DFT-LDA gives Bi4Sb2S2Te7 [P1] (remark: doubtful: it includes the strain energy of another functional's geometry) an energy of formation of -0.2 eV/atom. r2SCAN+rVV10 predicts that neutral V<sub>O</sub> (site 1 of 2) in Cr<sub>2</sub>PbK<sub>2</sub>O<sub>8</sub> [R-3m] (26-atom supercell, referenced to the pure elements) (remark: doubtful: it includes the strain energy of another functional's geometry) has a defect formation energy of 4.1 eV. HSE06 hybrid DFT predicts that a (111)-oriented film of Ni<sub>6</sub>Pd<sub>2</sub>N (approximately 8 Å thick, indexed in the ordered unit cell, with V on the outermost Ni sites) has a theoretical band gap of 0.0 eV. DFT (PBEsol) predicts that the CuLaS<sub>2</sub> (11-20) surface [P3m1] (12.1 Å thick film) has an electron affinity of 2.6 eV. r2SCAN meta-GGA gives Cd substituting for Pd in MgPd3Au3 [P63/m] (1 in 12) a substitution energy of -0.1 eV. PET-MAD-S 1.6 (machine-learned potential) gives BiMg<sub>2</sub>N [R-3m] a volume of 18 Å³/atom. r2SCAN meta-GGA gives La<sub>2</sub>C<sub>2</sub>O [C2/c] a lowest optical phonon at the zone centre (negative if imaginary) of 87.29 cm⁻¹. DFT (PBEsol) gives F<sub>O</sub> in eta-carbide-type Ni<sub>2</sub>Ti<sub>4</sub>O (substitution level 1/4) a substitution energy of 2.5 eV. vdW-DF2 gives Al<sub>2</sub>Ru<sub>3</sub>Nb [P4/mmm] a density of states within about 0.4 eV of the Fermi level of 0.470 states/eV per atom. DFT (PBEsol) predicts that AlCuAg<sub>2</sub>Sc<sub>4</sub> [R-3m] (remark: without LO-TO splitting) has a top optical phonon of 283 cm-1. HSE06 hybrid DFT gives the InYSe<sub>3</sub> (010) surface [P2<sub>1</sub>/m] (14.5 Å thick film) an ionization energy of 6.0 eV. DFT (PBEsol) gives neutral V<sub>Ni</sub> (site 2 of 2) in Ni<sub>2</sub>PtFe [I4/mmm] (periodic cell with 48 atoms) a density of states within about 0.4 eV of the Fermi level of 0.906 states/eV per atom, a spin polarisation near the Fermi level of -48.60 %, a net spin moment of the cell of 56.32 μB and a largest spin moment on one atom of 3.062 μB. HSE06 hybrid DFT predicts that a (010)-oriented surface of cadmium stannate (Cd<sub>2</sub>SnO<sub>4</sub>) [C2/m] (8.2 Å thick film) has a theoretical band gap of 2.2 eV. r2SCAN meta-GGA predicts that GaIn<sub>3</sub>As<sub>2</sub>P<sub>2</sub> [Pmm2] has a volume of 26 Å³/atom. DFT (PBEsol) gives Al<sub>3</sub>NiPtPdZr<sub>3</sub> [P-6] (remark: doubtful: the cell and its end members may not have kept one structure) an energy of mixing from Zr3Pt2NiAl3 and Zr3Pd2NiAl3 in the P-62m structure of -1.153 meV/atom. OFR2 gives a neutral Ni-on-Cu antisite (next to 8 Al, 5 Cu and 1 Ni) in PtNi2Cu3Al6 [P4mm] (48-atom cell) a density of states within about 0.4 eV of the Fermi level of 0.262 states/eV per atom. DFT (PBEsol) predicts that the BiLa<sub>3</sub>Se<sub>2</sub> (10-10) surface [P-3m1] (7.6 Å thick film) has a surface energy of 1.1 J/m2. optPBE-vdW gives Bi<sub>Ta</sub> (next to 4 N and 2 O) in TaNO [C2/m] (substitution level 1/16) (remark: doubtful: it includes the strain energy of another functional's geometry) a substitution energy of 7.4 eV. DFT (PBEsol) gives Zn<sub>Ga</sub> in Ga<sub>2</sub>Au<sub>2</sub>Y [I4/mmm] (substitution level 1/10) a substitution energy of 0.2 eV. DFT (PBEsol) predicts that neutral Cr<sub>i</sub> in OsCrTlO<sub>6</sub> [P312] (periodic cell with 27 atoms) has a largest shift of a host atom of 0.276 Å. HSE06 hybrid DFT gives Zn<sub>4</sub>SeTe<sub>3</sub> [Cm] a theoretical band gap of 1.8 eV. DSH predicts that neutral Mg<sub>i</sub> in Cr<sub>4</sub>MnMgSe<sub>8</sub> [F-43m] (periodic cell with 28 atoms) has a net spin moment of the cell of 36 μB and a largest spin moment on one atom of 4.587 μB. HSE06+D3(BJ) gives neutral S<sub>Se</sub> in Hf<sub>2</sub>S<sub>3</sub>Se [P3m1] (periodic cell with 24 atoms) a theoretical widest gap near the Fermi level of 1.534 eV and a theoretical gap between filled and empty levels of 1.534 eV. HSE06 hybrid DFT gives the Ga<sub>3</sub>In (100) surface [I4/mmm] (10.2 Å thick film) (remark: doubtful) a density of states within about 0.2 eV of the Fermi level of 0.348 states/eV per atom. TPSS gives Sn<sub>Al</sub> (site 4 of 6) in Al<sub>3</sub>As<sub>2</sub>Sb [P1] (substitution level 1/12) (remark: doubtful: it includes the strain energy of another functional's geometry) a substitution energy of 1.3 eV. HISS predicts that the Ag<sub>2</sub>SiSeTe<sub>2</sub> (010) surface [Cmc2<sub>1</sub>] (7.4 Å thick film) has an ionization energy of 6.0 eV. r2SCAN+D3(BJ) gives a two-dimensional structure of VTi<sub>3</sub>Te<sub>8</sub> [R-3m] (layer count 1) a theoretical band gap of 0.0 eV. DFT (PBEsol) predicts that TaNbO5 [Cm] has a volume of 18 Å³/atom. r2SCAN meta-GGA gives Ba<sub>Sr</sub> (9-fold site) in InIr<sub>2</sub>Sr<sub>2</sub>Si [P4mm] (substitution level 1/8) a density of states within about 0.4 eV of the Fermi level of 0.439 states/eV per atom. HISS+SOC predicts that the In<sub>2</sub>PBi (110) surface [I-42d] (4.5 Å thick film) has an electron affinity of 3.4 eV. r2SCAN meta-GGA gives a sheet of TiP2O6F2 [P-3] (1 layer) an ionization energy of 8.7 eV. WC predicts that a (110)-oriented film of In<sub>2</sub>MgSr<sub>3</sub> (with a thickness of about 9 Å) has a density of states within about 0.2 eV of the Fermi level of 0.949 states/eV per atom.